Calculations on Cd4LaY in F-43m with HSE03 yield a min. optical phonon freq. at Γ (imag. as negative) of 59.33 cm-1.